Within TASK, an O vacancy with 2 N in place of 2 O beside it near the interface of amorphous SiO2 on amorphous InGaZnO4 (0.3 Å into the amorphous SiO2 from interface 1) (remark: one site in one model; involves a charge at which two N have bonded as N2 or its anion; the defect moves or rebonds away from this site; includes a wider rearrangement of the stack; an unsure charge correction; the same calculation in HSE06 missed its lab check) is found to have an ε(+6/+4) − E<sub>VBM</sub>, a-InGaZnO<sub>4</sub> of 0.32 eV and an ε(+4/0) − E<sub>VBM</sub>, a-InGaZnO<sub>4</sub> of 1.02 eV.
Within r²SCAN+rVV10 with HSE06 band edges, a B atom occupying a Zn lattice site in ordered Mg$_{0.5}$Zn$_{0.5}$Se [No. 115] (ordered structure, atoms exchanged with the bulk elements) (remark: not checked against measurements) is found to have a formation energy with the Fermi level at midgap of 2.58 eV and a lowest-formation-energy charge state at midgap of 1 e.
Within HSE06, an As vacancy near the HfO<sub>2</sub>/Ga-terminated GaAs(001) interface (interface 1 (HfO<sub>2</sub> on the upper cation-terminated (001) face of GaAs), 7.6 Å into GaAs, bonded to 4 Ga) (remark: one site in one model) is found to have an integrated spin density in charge state +1 of 0.00 Bohr magnetons and a minimum gallium–gallium separation across the vacancy in the +1 charge state of 2.85 Å.
a free-standing (010) film of 2 cation layers cut from polar orthorhombic (Pca21) ZrO2 (polar axis c, with 2 H2O taken up on each face per 27 Å² cell) was studied in r²SCAN on r²SCAN+rVV10 geometries (remark: the same calculation in r2SCAN+rVV10 missed its lab check), where its surface energy (mean of both faces, relative to the crystal and free H2O at 0 K) equals -0.15 J/m2.
Within r²SCAN+rVV10//rev-vdW-DF2, SiH<sub>3</sub>CH<sub>3</sub>* → SiH<sub>2</sub>CH<sub>3</sub>* + H* on CoSi(100) (Co/Si-terminated) with 0.6 nm⁻² of preadsorbed 1,4-diisopropyl-1,4-diazabutadiene (1.56 nm² cell, iPr-dad: 1,4-diisopropyl-1,4-diazabutadiene) (remark: the same calculation in rev-vdW-DF2 missed its lab check on clean surfaces' barriers; the energy of spin polarization is rev-vdW-DF2's; an adsorbed state may be short-lived; it may split as it lands; the slab's lower magnetic state isn't used) is found to have an E<sub>a</sub> from the adsorbed reactant of 0.26 eV.
solid Zr(C6H6NO)2(OiPr)2 (C6H6NO has SMILES Cc1cccc([O-])n1) (molecular solid in P21/c, primitive cell of 8 formula units, assumed to pack like the corresponding titanium compound) was studied in rev-vdW-DF2 (remark: this method missed its lab check on differences between like compounds; this functional's sublimation energies depend on the pseudopotentials), where its static sublimation energy without vibrational contributions equals 132.2 kJ/mol, its Δ<sub>sub</sub>H at 298 K (approximated by static Δ<sub>sub</sub>E − 2RT) equals 127.3 kJ/mol, its energy required to separate the crystal into isolated molecules frozen at their crystal geometry equals 142.8 kJ/mol and its conformational energy change from the in-crystal to the relaxed gas-phase geometry equals -10.6 kJ/mol.
N diffusion along the Σ3 (112)[1-10] symmetric tilt grain boundary in fcc Rh was studied in RPBE (remark: the same calculation in r2SCAN missed its lab check), where its energy of N in the substitutional position above its ground-state configuration there equals 0.97 eV and its interstitial N energy relative to the most stable N site there equals 0.00 eV.
Within optB88-vdW//rev-vdW-DF2, the reaction Si2H6* → 2 SiH3* on Ru(10-15) precovered with 2.4 Me-amd per nm² (1.69 nm² cell, Me-amd: N,N'-dimethylacetamidinate) (remark: the same calculation in rev-vdW-DF2 missed its lab check on clean surfaces' barriers; an adsorbate has partly split; an adsorbed state may be short-lived; it may split as it lands; the barrier may be far too high, as the path may not begin at the reactant's lowest pose; only an estimate, as no saddle converged) is found to have an E<sub>a</sub> from the adsorbed reactant of 0.57 eV.